Calculated properties

* hydrogenated amorphous SiCN with 39 atomic percent hydrogen (simulated as Si₃₆N₂₂C₂₈H₅₄), reaction Si-H + H2O → Si-OH + H2 of one molecule with one Si-H bond, at one 1.48 Å bond picked for a low product, with the attacked Si bonded to 2 H, 1 N and 1 C, and the leaving H to 1 Si, with the molecule beside it, before it reacts: r2SCAN+rVV10 (remark: the glass is a bond-switching model) net Bader charge of the silicon atom under attack 2.80 e, AIM charge on the departing hydrogen atom -0.66 e, net atomic charge of the molecule's O from Bader analysis -1.24 e, atoms-in-molecules (AIM) net charge of the transferred hydrogen 0.62 e
* hydrogenated amorphous silicon carbide (SiC:H) with 42% H (modelled as Si40C44H60), reaction Si-CH3 + HF → Si-F + CH4 of one molecule with one Si-CH3 bond, at one 1.88 Å bond picked for a low transition state, with the attacked Si bonded to 2 C and 2 Si, and the leaving C to 3 H and 1 Si at angles of 108°, 109° and 114° to the bond, with the molecule beside it, before it reacts: r2SCAN+rVV10 (remark: the glass is a bond-switching model) net Bader charge of the silicon atom under attack 1.63 e, AIM charge on the departing carbon atom -0.65 e, net atomic charge of the molecule's F from Bader analysis -0.78 e, atoms-in-molecules (AIM) net charge of the transferred hydrogen 0.71 e
* low-k organosilicate glass (SiCOH) with a 2:3 CH3:Si ratio (Si₂₇C₁₈O₄₅H₅₄ supercell), reaction Si-O + HCl → Si-Cl + H-O of one molecule with one Si-O bond, single representative site in the absence of the molecule, bond length 1.62 Å, bond angle 145° at O, nearest neighbors 4 O for the attacked Si and 2 Si for the leaving O: r2SCAN+rVV10 (remark: the glass is a bond-switching model) net Bader charge of the silicon atom under attack 3.27 e, AIM charge on the departing oxygen atom -1.64 e